First-principles data

Q: What does PBEsol (partly with r²SCAN force constants) + T-matrix and Boltzmann transport give for Mo on C's site in C in Fd-3m (neutral, 2 unpaired electrons, 1e20 defects/cm³) (remark: the same calculation in r2SCAN missed its lab check; leaves out scattering by the defect's spin or reorientation; from a small supercell, whose images affect the defect strongly)?
A: The mean phonon-defect scattering rate τ⁻¹ at 4 THz from the force-constant perturbation V_K alone is 0.80 ns⁻¹, the mean phonon-defect scattering rate τ⁻¹ at 6 THz from the force-constant perturbation V_K alone is 4.9 ns⁻¹, the mean phonon-defect scattering rate τ⁻¹ at 8 THz from the force-constant perturbation V_K alone is 25 ns⁻¹, the mean phonon-defect scattering rate τ⁻¹ at 12 THz from the force-constant perturbation V_K alone is 280 ns⁻¹, the mean phonon-defect scattering rate τ⁻¹ at 16 THz from the force-constant perturbation V_K alone is 180 ns⁻¹ and the mean phonon-defect scattering rate τ⁻¹ at 24 THz from the force-constant perturbation V_K alone is 110 ns⁻¹.

Task: estimate the B3LYP-D4/C-PCM result for the first intermediate in the aqueous cleavage of the Al-O bond of Al(OH)2(H2O)-OSi(OH)3 (a cluster model of a silicate of Al) by HF2⁻ with NH4⁺ (3 further explicit waters, etchant at 1 mol/L, its parts already together, a path on which the metal first binds the new group; at this point: with the bond whole and a new group other than water on the metal).
Answer: internuclear distance of the scissile Al–O bond to the leaving group 1.742 angstrom, aluminum–fluorine distance in the new bond 1.697 angstrom and angle subtended at the central atom by the added group and the leaving group 111 deg

Task: estimate the RPBE ΔSCF on r²SCAN+rVV10 geometries result for an Al atom (in C4H10AlO; bonded to O and C, and to Co of the surface) of reacted AlMe2(OiPr) (split into C4H10AlO (on Co and Si) and CH3 (on Si)) on clean CoSi2(111) surface with Si–Co–Si trilayer termination (coverage 0.91 per nm²) (remark: its lab check passed, but had no case like this; its calibration, in a metal, may not carry over; other products may be lower).
Answer: binding energy of the Al 2p3/2 photoemission line (zero at the Fermi level, calibrated using one measured line) 73.30 eV

Task: estimate the optB88-vdW//rev-vdW-DF2 result for Cl atom transfer from adsorbed SiClOH to the Si-terminated Mo5Si3(110) surface, leaving SiOH* (remark: the same calculation in rev-vdW-DF2 missed its lab check).
Answer: transition-state energy relative to the adsorbed reactant 0.76 eV

Task: estimate the DFT (r2SCAN) result for a Zn atom (bonded to 4 O; to 5 O without the defect; 2.47 Å from the defect) at an O vacancy holding one H (charge +1; as H on metal; the missing O was bonded to 2 Ga and 2 Zn; nearest metals Ga at 1.9 Å, Zn at 2.1 Å, Zn at 2.5 Å, Ga at 3.0 Å and Zn at 3.1 Å) in amorphous mixed oxide of indium, gallium and zinc in the atomic proportions 1:3:6 (remark: not checked against measurements; a learned potential made the glass; without the cell's charged background, about 0.2 eV higher per unit of positive charge; with the core hole its sign may differ).
Answer: initial-state ΔBE(Zn 1s) vs. the Zn mean in the defect-free film -0.13 eV and initial-state ΔBE(Zn 1s) vs. the same atom without the defect 0.23 eV

Q: What does r²SCAN-D4//ωB97X-D3(BJ) give for the gas-phase electron-impact dissociative ionization e + NbO2 → NbO⁺ + O + 2e (remark: not checked against measurements)?
A: The thermodynamic threshold energy at 0 K is 14.11 eV.

Task: estimate the ωB97M-V//ωB97X-D3(BJ) result for the gas-phase dissociation ScCl3(SMe2)⁺ → ScCl2(SMe2)⁺ + Cl (remark: not checked against measurements).
Answer: energy of dissociation at 0 K 1.80 eV

Q: What does r²SCAN ΔSCF give for a hydroxyl's O at an O vacancy holding two H (charge +2) in amorphous mixed oxide of indium, gallium and zinc in the atomic proportions 2:1:1 (remark: a learned potential made the glass; some sites include a lasting rearrangement of the glass)?
A: The 1σ width of the O 1s core-level shift (CLS) distribution for 7 sites is 0.39 eV.

Q: What does DFT (r2SCAN) give for NbRh in P4/mmm (r2SCAN structure) (remark: the lattice has imaginary phonons at 295 K in one or more functionals)?
A: The product of bulk resistivity and electron mean free path for current along a, with constant mean free path is 5.86 ×10⁻¹⁶ Ω m², the ρ₀λ product along c (constant mean free path approximation) is 5.73 ×10⁻¹⁶ Ω m² and the ratio λ/⟨σ⟩ of mean free path to direction-averaged conductivity (constant λ) is 5.82 ×10⁻¹⁶ Ω m².

Task: estimate the PBE0-D3(BJ) result for gaseous Sn(iPrCp)2.
Answer: permanent dipole moment 0.30 D, E(HOMO) -5.97 eV, theoretical HOMO–LUMO gap 5.18 eV, ZPE 879.2 kJ mol⁻¹, S°_298 580 J/(mol K) and wavenumber of the strongest IR-active mode in the harmonic approximation 3120 1/cm

Task: estimate the rev-vdW-DF2 result for free-standing 1T-SnS2 ML with NH in place of one S atom.
Answer: most stable charge state for E_F at midgap 0.00 e

Task: estimate the r²SCAN+rVV10 result for an inhibitor layer of (diethylamino)trimethylsilane (bound by SiMe3(NEt2) → SiC7H18N* + ½ H2) on clean (0001) facet of Ru (1.57 nm² cell, 0.6 molecules per nm²) (remark: a molecule has in effect broken).
Answer: van der Waals surface coverage 0.34, largest pinhole diameter 7.0 angstrom and average height of each molecule's highest atom above the surface 4.8 angstrom